Computed values

[r2SCAN+rVV10] CuAlSnF7 in P4/nmm: net magnetization = 0.00 μB per atom
[r2SCAN meta-GGA] ScTi4Co3Pd12 in R3m (remark: the magnetic order is undecided): net magnetization = 0.15 μB per atom
[r2SCAN meta-GGA] TiRuO4 in I41/a: net magnetization = 0.00 μB per atom
[r2SCAN meta-GGA] VWCr2 in P-3m1: net magnetization = 0.00 μB per atom
[r2SCAN+U] KCuNiF6 in F-43m: net magnetization = 0.00 μB per atom
[r2SCAN+U] Ti2NbO5 in P-1 (remark: the magnetic order is undecided): net magnetization = 0.12 μB per atom
[r2SCAN+U] Li11Cr3Ti4O18 in C2/m (remark: the magnetic order is undecided): net magnetization = 0.08 μB per atom
[r2SCAN+rVV10] Cu2Se3 in P63/mmc: net magnetization = 0.00 μB per atom